Computed values

We ran r²SCAN on CaHf2MnSe6 [C2/m] and found that its E_f is -1.53 eV/atom.
When the (101) surface of Pd6Se [Pnma] is calculated with r²SCAN, the surface energy γ is 1.12 J m-2.
When MgO6SnZr2 [P6_3/mcm] is calculated with r2SCAN+rVV10, the total magnetic moment per atom is 0.00 μB/atom.
When bixbyite-type O3Ti2 is calculated with HSE (remark: the magnetic order is undecided), the total magnetic moment per atom is 0.10 μB/atom.
We ran r2SCAN+rVV10 on TaNbSb2 [I4/mmm] and found that its E_f is -0.16 eV/atom.
When AlAs4Mn3Mo [C2/m] is calculated with r2SCAN+rVV10, the E_f is -0.35 eV/atom.
We ran r²SCAN on Ca2O5Sr3 [Cmmm] and found that its computed electronic band gap is 3.68 eV.
Experiment gives CaMoO3 (Pnma) a density of 5.171 g/cm³ (perovskite type, X-ray cell volume). We ran vdW-DF3-opt2 on CaMoO3 [Pnma] and found that its mass per unit volume is 5.22 g/cm3, its E_hull (compound itself excluded from the hull) is 45 meV atom⁻¹ and its electronic density of states at the Fermi level N(EF) is 0.55 per eV per atom.
In the lab, SO3 (α) shows a formation enthalpy of -454.5 kJ/mol (298 K). We ran r2SCAN+D4 on S6O18 [P-1] and found that its E_f is -1.13 eV/atom.
We ran r²SCAN on AcCoNi4 [Cmmm] and found that its maximum local moment m_max is 1.95 Bohr magnetons, its saturation magnetization is 0.43 T, its absolute value of the spin polarization at EF is 60 % and its energy of the lowest non-ferromagnetic order relative to the ferromagnetic state is 68.1 meV per magnetic atom.
When C2CuMnO6 [P-1] (start: HSE06) is calculated with G0W0 from HSE06, the bandgap from single-shot GW on top of HSE06 is 4.33 eV, the minimum direct quasiparticle gap within a single spin channel (G_0W_0, HSE06 starting point) is 4.37 eV, the spin splitting of the conduction band edge (HSE06+G0W0) is 2.56 eV and the VBM spin splitting (G0W0, HSE06 starting point) is 1.07 eV.
We ran r2SCAN+rVV10 on Nb3InBi [R-3m] and found that its E_f is 0.08 eV/atom.
We ran r²SCAN on Mn2Ni2SiAs [Pmc21] and found that its shear elastic modulus is 61 GPa and its E-modulus is 159 GPa.
We ran HSE on Ba2Sm2Fe4O11 [P4/mmm] (remark: 4f levels left out) and found that its computed electronic band gap is 2.83 eV.
When Ba6Si [Cmcm] is calculated with r²SCAN, the mass per unit volume is 3.65 g/cm3, the atomization energy per atom is 2.57 eV/atom and the electronic density of states at the Fermi level N(EF) is 0.74 per eV per atom.
We ran r²SCAN on B6GaMn22 [Imm2] and found that its shear elastic modulus is 96 GPa and its E-modulus is 220 GPa.
When Al5Mo3Ti2 [Pmmm] is calculated with r²SCAN, the mass per unit volume is 5.62 g/cm3, the E_hull (compound itself excluded from the hull) is 67 meV atom⁻¹, the atomization energy per atom is 4.74 eV/atom and the electronic density of states at the Fermi level N(EF) is 0.48 per eV per atom.
When Bi2CdInSr [R-3m] is calculated with r²SCAN, the mass per unit volume is 7.04 g/cm3, the E_hull (compound itself excluded from the hull) is 5 meV atom⁻¹, the atomization energy per atom is 2.46 eV/atom and the electronic density of states at the Fermi level N(EF) is 0.03 per eV per atom.
When Fe2Ga6La [P4/mmm] is calculated with r²SCAN, the total magnetic moment per atom is 0.00 μB/atom.
We ran AFQMC on cohesion (with the RPA's size correction) on Cu2GaInS4 [I-42m] and found that its auxiliary-field QMC cohesive energy E_coh is 3.83 eV/atom and its correlation fraction of the cohesive energy (E_coh^corr/E_coh) is 45 %.
When Be2H11Li14Rh3 [I4mm] is calculated with r²SCAN (remark: the magnetic order is undecided), the total magnetic moment per atom is 0.00 μB/atom.
When Na4O5W [P-1] is calculated with r²SCAN, the mass per unit volume is 5.02 g/cm3, the E_hull (compound itself excluded from the hull) is -131 meV atom⁻¹ and the atomization energy per atom is 4.82 eV/atom.
We ran HSE06 fit to orders on Cs4MnFe3O8 [P21212] (transition: Néel) and found that its molecular-field Néel point (HSE06 fit to ordered spin states) is 992 K, its Curie-Weiss temperature from HSE06 energy mapping is -1083 K, its width of the magnon spectrum from mapping HSE06 energies of magnetic orders onto a spin model is 112 meV and its magnon velocity from HSE06 energy mapping is 32.4 km s⁻¹.
We ran r²SCAN on Ir2Si3 [C2/m] and found that its atomic volume is 15.0 Å3/atom.